Simulation summary

AgNiTe2 [R-3m, rhombohedral] by r2SCAN+rVV10 => volume 21.3 Å³/atom
Al2NP [R3m, rhombohedral], 10 GPa by hybrid DFT (HSE06) => calculated band gap 0.31 eV
ordered BeSn0.5Si0.5As2 [I-4, tetragonal], under biaxial strain of +1.6% in the (110) plane by evGW0@r2SCAN => calculated smallest direct gap 1.571 eV
IrPtNi2Ge2 [P4mm, tetragonal] by DFT (r2SCAN) => density of states within about 0.2 eV of the Fermi level 0.456 states/eV per atom, Drude plasma energy (mean over directions) 3.531 eV, Drude plasma energy (in the basal plane) 3.531 eV, Drude plasma energy (along c) 3.532 eV, resistivity times mean free path, ρλ (mean over directions) 16.38 10⁻¹⁶ Ω m², resistivity times mean free path, ρλ (in the basal plane) 16.96 10⁻¹⁶ Ω m²
phenacite-type Ge3N4 by revTPSS => calculated smallest direct gap 2.255 eV
Mn3VSe8 [P-3m1, trigonal] by rVV10 => net magnetic moment 0.83 μB/atom
InNbO4 [F-43m, cubic], at the lattice parameters of YNbO4 by BEEF-vdW => lowest optical phonon at the zone centre (negative if imaginary) 125.1 cm⁻¹
Ti2PtNiGe2 [P-4m2, tetragonal] by BLYP => volume 17.3 Å³/atom
KRbTl2O2 [Cm], -2.4% biaxial strain in the (010) plane by DFT-PBEsol => lowest optical phonon at the zone centre (negative if imaginary) 51.91 cm⁻¹, mean electronic relative permittivity 5.222, long-wavelength refractive index (mean over directions) 2.285
MgTa2Sn [P4/mmm, tetragonal] by WC => density of states within about 0.2 eV of the Fermi level 0.414 states/eV per atom, mean Fermi velocity 4.597 10⁵ m/s
B4PAs2Sb [Pmm2, orthorhombic], under biaxial strain of +0.5% in the (100) plane by SCAN+rVV10 => energy relative to the unstrained cell 0.756 meV/atom, mean in-plane stress, positive in tension 1.778 GPa
ordered Sn0.6Si0.3Ge0.1 [R3m, rhombohedral], +1% axial strain in the [11-20] direction by MACE-MPA-0 (machine-learned potential) => volume 29.2 Å³/atom
NaLi3Be2S4 [Cm] by DFT (r2SCAN) => hole mass (harmonic mean over directions) 0.987 m_e, highest zone-centre vibration of the computed cell 596.5 cm⁻¹, energy of mixing from Na2BeS2 and Li2BeS2 in the Ibam structure 15.16 meV/atom
Ga2AlAs3 [P3m1] by PET-OMat-S (machine-learned potential) => mean lattice thermal conductivity at 300 K 29.40 W/(m K), lattice thermal conductivity across the c axis at 300 K 31.76 W/(m K), lattice thermal conductivity along the c axis at 300 K 24.66 W/(m K), mean lattice thermal conductivity at 300 K with a single isotope of each element 29.80 W/(m K)
Ti4ZrN4 [I4/m] by HSEsol => density of states within about 0.2 eV of the Fermi level 0.368 states/eV per atom
SrTaP2O8 [C2/m, monoclinic] by DFT-PBEsol => lowest optical phonon at the zone centre (negative if imaginary) 31.25 cm⁻¹